Calculated properties

crystal	symmetry	functional	remark	result
CaCd2	Imma	r²SCAN	-	C_abs/V of a small sphere in water (400–700 nm) 25 μm²/μm³; C_abs/V of a small sphere in water (700–1350 nm) 4.8 μm²/μm³
orthorhombic Y1 Zn3 Zr1	Cmcm	r²SCAN	metallic, and in good metals electrons carry most of the heat	Pugh's ductility index (B/G) 1.83; longitudinal speed of sound 4.88 km s⁻¹; transverse sound velocity 2.74 km s⁻¹; average speed of sound 3.05 km s⁻¹; Debye temperature T_D 338 K; minimum lattice thermal conductivity 0.80 W m-1 K-1
rhombohedral Cr1 P2 S6	R3	r2SCAN+rVV10	-	PDOS(E_F) of chromium 3d orbitals per eV per atom of Cr 0.92; PDOS(E_F) of phosphorus 3p orbitals per eV per atom of P 0.088; PDOS(E_F) of sulfur 3p orbitals per eV per atom of S 0.76
orthorhombic Al1 Pt1 Sc1	Pnma	r²SCAN	-	magnitude of the Al quadrupole coupling constant 5.05 MHz; highest-frequency Al NQR line 1.37 MHz
monoclinic Ca2 Ni2 P1	C2/c	r²SCAN	-	mean Bader atomic volume of calcium 13.9 Å^3; mean Bader atomic volume of nickel 19.1 Å^3; mean Bader atomic volume of phosphorus 23.3 Å^3
hexagonal As1 Na3	P63cm	r²SCAN	-	4s orbital population per As atom (occupied states) 1.8; barycentre of the filled part of the As 4s band referenced to the valence band edge E_v -9.01 eV; 4p orbital population per As atom (occupied states) 4.8; barycentre of the filled part of the As 4p band referenced to the valence band edge E_v -0.85 eV
trigonal Br6 Ge1 Mg2	P-31m	r2SCAN+rVV10	-	electron effective mass in the ab plane 0.57 mₑ; effective mass of electrons along the crystallographic c axis 6.7 mₑ
monoclinic Hf1 O6 Rb2 Sb2	C2/m	HSE06	-	calculated lowest direct bandgap 4.58 eV; calculated E_g (with SOC) 4.11 eV; calculated min. direct gap (incl. SOC) 4.52 eV
orthorhombic Ce1 O4 Sr2	Pbam	r2SCAN shifted to the HSE06 gap	-	a-axis refractive index at 589 nm 1.94; n (E ∥ b, λ = 589 nm) 1.99; n (E ∥ c, λ = 589 nm) 1.99
monoclinic N6 Nb1 Ti5	C2/m	r²SCAN	-	CIELAB lightness L* 91; a* value -4; b* (CIELAB color) 30; colour coordinate C* (CIELAB) 30
NiTeSe3	C2/m	r²SCAN	-	4p orbital population per Se atom (occupied states) 4.3; occupied Se 4p band center relative to the Fermi level -3.80 eV
NiRh2InC	P4/mmm	r²SCAN	-	incompressibility 223 GPa
RbLaGe2Cl8	P-1	r2SCAN+rVV10	-	energy above hull (E_hull) 102 meV per atom; energy of cohesion 3.72 eV/atom; mass density 2.92 g/cm^3
orthorhombic Co1 Ir2	Pnma	r²SCAN	-	mean Bader atomic volume of cobalt 9.5 Å^3; mean Bader atomic volume of iridium 15.1 Å^3
orthorhombic H2 I1 Li1 Se1	Pmma	r2SCAN+rVV10	-	V_zz(Li) 0.022 ×10²¹ V/m²; EFG asymmetry (Li) 0.27; magnitude of the Li quadrupole coupling constant 0.021 MHz; highest-frequency Li NQR line 0.011 MHz; V_zz(H) 1.58 ×10²¹ V/m²; EFG asymmetry (H) 0.15
Cs5CaNi4F15	P63/mmc	r2SCAN+U	-	asymptotic Curie temperature 16 K